HSE06 gives an added O atom (bonded to 1 O at 1.30 Å and 2 In at 2.43 to 2.49 Å; 2.7 Å into the amorphous InGaZnO4 from the interface) at interstitial O (charge +1; spin moment 1 μB; 2.7 Å into the amorphous InGaZnO4 from the interface) in a stack of amorphous SiO2 on amorphous InGaZnO4 (remark: one small model of the interface; includes a wider rearrangement of the stack) a net charge on O from ground-state IAO population analysis of -0.19 e.

HSE06 gives an O atom (bonded to 1 Ga at 1.85 Å and 2 In at 2.12 to 2.20 Å; 4.6 Å from the defect's centre; 4.6 Å into the amorphous InGaZnO4 from the interface) at an O vacancy (charge 0; 0.9 Å into the amorphous InGaZnO4 from the interface) in a stack of amorphous HfO2 on amorphous InGaZnO4 (remark: one small model of the interface) a net charge on O from ground-state IAO population analysis of -0.85 e.

HSE06 gives an O atom (bonded to 2 Si at 1.63 to 1.64 Å with an angle of 140°; 4.7 Å from the defect's centre; 5.3 Å into the amorphous SiO2 from the interface) at an O vacancy (charge 0; 4.3 Å into the amorphous SiO2 from the interface) in a stack of SiO2 on GaN(1-100) (remark: one small model of the interface) a net charge on O from ground-state IAO population analysis of -0.92 e.

HSE06 gives an O atom (bonded to 3 Al at 1.76 to 1.91 Å; 2.7 Å from the defect's centre; 4.2 Å into the amorphous Al2O3 from the interface) at an O vacancy with added F (charge +1; 1.8 Å into the amorphous Al2O3 from the interface) in a stack of amorphous Al2O3 on amorphous In3GaZn2O8 (remark: one small model of the interface; includes a wider rearrangement of the stack) a net charge on O from ground-state IAO population analysis of -0.88 e.

HSE06 predicts that an O atom (bonded to 2 Si at 1.62 to 1.69 Å with an angle of 140°; 3.4 Å from the defect's centre; 1.0 Å into the amorphous SiO2 from the Si/SiO2 interface at the channel's upper face) at a Si dangling bond (backed by three Si) (charge -1; 0.2 Å into the Si from the Si/SiO2 interface at the channel's upper face) in a stack of Hf0.5Zr0.5O2/SiO2 on Si(001) (remark: one small model of the interface) has a net charge on O from ground-state IAO population analysis of -0.90 e.

HSE06 gives an O atom (bonded to 1 N at 1.29 Å and 1 In at 2.21 Å with an angle of 122°; bonded to the added N; 4.1 Å into the amorphous InGaZnO4 from the interface) at an O vacancy with added N (charge +4; spin moment 1 μB; 3.4 Å into the amorphous InGaZnO4 from the interface) in a stack of a-Al2O3/a-InGaZnO4 stack (remark: one small model of the interface; includes a wider rearrangement of the stack; an unsure alignment; atoms move off their sites; the defect has rebonded away from its first site) a net charge on O from ground-state IAO population analysis of -0.40 e.

HSE06 gives an added O atom (bonded to 2 Si at 1.59 to 1.65 Å with an angle of 120°; 0.5 Å into the Si from the interface) at interstitial O (charge 0; 0.5 Å into the Si from the interface) in a stack of Si(001)–Si4O5N2 interface (remark: one small model of the interface) a net charge on O from ground-state IAO population analysis of -0.90 e.

HSE06 on HSE06+D3(BJ) geometries gives an O atom (bonded to 1 O at 1.46 Å and 2 Hf at 2.25 to 2.26 Å; 0.0 Å from the defect's centre; 1.5 Å into the amorphous HfO2 from the interface) at an O dangling bond (backed by three Hf) (charge +1; 1.5 Å into the amorphous HfO2 from the interface) in a stack of a-HfO2-coated MoS2 monolayer (remark: one small model of the interface; the defect has rebonded away from its first site) a net charge on O from ground-state IAO population analysis of -0.45 e.

HSE06 predicts that an O atom (bonded to 3 Zr at 2.01 to 2.17 Å; 2.4 Å from the defect's centre; 1.5 Å into the amorphous ZrO2 from the interface) at an O vacancy (charge -1; spin moment 1 μB; 0.1 Å into the amorphous Al2O3 from the interface) in a stack of a-ZrO2/a-Al2O3 stack (remark: one small model of the interface) has a net charge on O from ground-state IAO population analysis of -0.75 e.

HSE06 predicts that an O atom (bonded to 1 H at 0.99 Å and 2 Hf at 2.19 Å; bonded to the added H; 6.0 Å into the amorphous HfO2 from the other interface) at interstitial H (charge +1; 5.8 Å into the amorphous HfO2 from the interface) in a stack of amorphous HfO2 on amorphous SiO2 (remark: one small model of the interface) has a net charge on O from ground-state IAO population analysis of -0.81 e.

HSE06 predicts that an O atom (bonded to 1 B at 1.35 Å and 1 Si at 1.67 Å with an angle of 136°; bonded to the added B; 0.3 Å into the Si from the Si/SiO2 interface at the channel's lower face) at a Si dangling bond (backed by two Si and one O) with B in place of the Si (charge 0; 1.0 Å into the Si from the Si/SiO2 interface at the channel's lower face) in a stack of lanthanum-doped HfO2/SiO2 on (001) silicon (remark: one small model of the interface) has a net charge on O from ground-state IAO population analysis of -0.62 e.

HSE06 gives an O atom (bonded to 1 Si at 1.73 Å, 1 Zr at 2.14 Å and 1 Hf at 2.14 Å; 5.4 Å from the defect's centre; 0.3 Å into the amorphous SiO2 from the interface) at interstitial H (charge -1; 0.4 Å into the amorphous SiO2 from the interface) in a stack of orthorhombic Hf0.5Zr0.5O2(100) on amorphous SiO2 (remark: one small model of the interface; the alloy is an ordered stand-in) a net charge on O from ground-state IAO population analysis of -0.82 e.

HSE06 gives an O atom (bonded to 3 Al at 1.88 to 1.95 Å and 1 Zn at 2.22 Å; 5.1 Å from the defect's centre; 0.6 Å into the amorphous Al2O3 from the interface) at an O vacancy (charge 0; 1.0 Å into the amorphous InGaZn4O7 from the interface) in a stack of amorphous Al2O3 on amorphous InGaZn4O7 (remark: one small model of the interface; includes a wider rearrangement of the stack; atoms move off their sites) a net charge on O from ground-state IAO population analysis of -0.93 e.

HSE06 gives an O atom (bonded to 3 Al at 1.80 to 1.87 Å; 2.6 Å from the defect's centre; 2.8 Å into the amorphous Al2O3 from the interface at the Si face (0001) of 4H-SiC) at interstitial H (charge -1; 2.8 Å into the amorphous Al2O3 from the interface at the Si face (0001) of 4H-SiC) in a stack of 4H-SiC(0001)/Al2O3 interface structure (remark: one small model of the interface; includes a wider rearrangement of the stack; atoms move off their sites) a net charge on O from ground-state IAO population analysis of -0.89 e.

HSE06 gives an O atom (bonded to 2 Si at 1.62 Å with an angle of 124°; 3.3 Å from the defect's centre; 2.2 Å into the amorphous SiO2 from the interface) at a Ge dangling bond (backed by two Si and one Ge) with added F (charge 0; 0.6 Å into the Si0.25Ge0.75 from the interface) in a stack of SiO2 on relaxed Si0.25Ge0.75(001) (remark: one small model of the interface; the alloy is an ordered stand-in) a net charge on O from ground-state IAO population analysis of -0.91 e.

HSE06 predicts that an added O atom (bonded to 1 H at 0.96 Å and 1 Si at 1.64 Å with an angle of 125°; 0.2 Å into the amorphous SiO2 from the interface) at a Si dangling bond (backed by three Si) with added OH (charge 0; 0.1 Å into the Si from the interface) in a stack of SiO2/Si(001) structure after nitridation (remark: one small model of the interface) has a net charge on O from ground-state IAO population analysis of -0.83 e.

HSE06 predicts that an O atom (bonded to 2 Si at 1.62 to 1.64 Å with an angle of 127°; 2.3 Å from the defect's centre; 2.3 Å into the amorphous SiO2 from the interface) at an O vacancy (charge 0; 0.6 Å into the amorphous SiO2 from the interface) in a stack of SiO2 on Si0.75Ge0.25(110) strained to Si (remark: one small model of the interface) has a net charge on O from ground-state IAO population analysis of -0.90 e.

HSE06 predicts that an O atom (bonded to 1 Ga at 1.95 Å, 1 Zn at 2.09 Å and 2 Hf at 2.24 to 2.27 Å; 2.8 Å from the defect's centre; 0.3 Å into the amorphous HfO2 from the interface) at a Zn vacancy with added H (charge +2; spin moment 1 μB; 2.5 Å into the amorphous InGaZn4O7 from the interface) in a stack of a-HfO2/a-InGaZn4O7 stack (remark: one small model of the interface; includes a wider rearrangement of the stack; atoms move off their sites; the passivant doesn't stay bonded at the defect) has a net charge on O from ground-state IAO population analysis of -0.93 e.

HSE06 gives an O atom (bonded to 3 Al at 1.72 to 1.93 Å; 4.1 Å from the defect's centre; 3.3 Å into the amorphous Al2O3 from the interface) at an O vacancy (charge 0; 2.8 Å into the amorphous Al2O3 from the interface) in a stack of Al2O3 on As-terminated In0.5Ga0.5As(001) (remark: one small model of the interface; the alloy is an ordered stand-in) a net charge on O from ground-state IAO population analysis of -0.92 e.

HSE06 gives an O atom (bonded to 1 O at 1.29 Å and 1 In at 2.21 Å with an angle of 125°; 2.4 Å from the defect's centre; 2.1 Å into the amorphous InGa3Zn2O8 from the interface) at a Ga vacancy with added H (charge +1; spin moment 1 μB; 1.4 Å into the amorphous InGa3Zn2O8 from the interface) in a stack of amorphous HfO2 on amorphous InGa3Zn2O8 (remark: one small model of the interface; includes a wider rearrangement of the stack; atoms move off their sites; the passivant doesn't stay bonded at the defect) a net charge on O from ground-state IAO population analysis of -0.21 e.